Calculated properties

r2SCAN molecular dynamics predicts that the recoil ejection of Cu from the surface of initially bare Cu(111), then modified (added O: 6.1 per nm²) (kick along the outward normal to the Cu atom, which has 9 Cu-Cu and 1 Cu-O bonds to the surface and lies 1.13 Å below the highest atom, 0.66 nm² cell at 0 K, one trajectory after a recoil of 7.139 eV) has a kinetic energy of the Cu along the normal (at 98.34 fs) of 1.81 eV, a kinetic energy of the Cu along the normal (at 122.34 fs) of 0.89 eV and a kinetic energy of the Cu along the normal (at 158.34 fs) of 0.55 eV.